Computed values

PBEsol on r2SCAN geometries run on Zn on Ti's site in amorphous TiB2, mean over sites (remark: not checked against measurements; a learned potential made the glass; sites were chosen for an easy hop of the host's atom) finished: migration barrier into a neighboring Ti vacancy = 0.69 eV
PBEsol on r2SCAN geometries run on Ga atom occupying an Ti site in amorphous Ti₃₅Al₁₅N₅₀, averaged over the different sites (remark: not checked against measurements; a learned potential made the glass; some hops don't start from their lowest state; only 2 sites gave a value; sites were chosen for an easy hop of the host's atom) finished: migration barrier into a neighboring Ti vacancy = 0.39 eV
PBEsol on r2SCAN geometries run on Pt atom occupying an Ti site in amorphous Ti₃₅Al₁₅N₅₀, averaged over the different sites (remark: not checked against measurements; a learned potential made the glass; sites were chosen for an easy hop of the host's atom) finished: migration barrier into a neighboring Ti vacancy = 1.00 eV
PBEsol on r2SCAN geometries run on B atom occupying an Ti site in amorphous Ti₃₅Al₁₅N₅₀, averaged over the different sites (remark: not checked against measurements; a learned potential made the glass; some hops don't start from their lowest state; only 2 sites gave a value; sites were chosen for an easy hop of the host's atom) finished: migration barrier into a neighboring Ti vacancy = 0.83 eV